DFT results

Task: estimate the r2SCAN+rVV10 result for C-doped Pca2₁ HfO2 with C substituting on 3.12% of the anion sublattice and compensating O vacancies on 3.12% of O sites (stress-free Hf32C2O60 cell, monodomain, 1 = long axis, 3 = polarization direction with fluorite as the nonpolar reference) (remark: not checked against measurements).
Answer: stress-form piezoelectric constant (e33) -1.28 C/m2, stress-form piezoelectric constant (e31) -1.35 C/m2, stress-form piezoelectric constant (e32) -1.16 C/m2, stress-form piezoelectric constant (e15) -0.04 C/m2 and stress-form piezoelectric constant (e24) 0.69 C/m2

Q: What does PBEsol give for charge-compensated La/Gd co-doped polar orthorhombic Hf0.5Zr0.5O2 (Pca2_1) with La on 6.25% and Gd on 6.25% of cation sites and vacancies on 3.12% of O sites (fully relaxed, one Hf14Zr14La2Gd2O62 special quasirandom structure (SQS), single-domain, x_1 along the long axis and x_3 along P, with P referenced to fluorite) (remark: not checked against measurements)?
A: The stress-form piezoelectric constant (e33) is -0.90 C/m2, the stress-form piezoelectric constant (e31) is -0.48 C/m2, the stress-form piezoelectric constant (e32) is -0.97 C/m2, the stress-form piezoelectric constant (e15) is 0.14 C/m2 and the stress-form piezoelectric constant (e24) is 0.73 C/m2.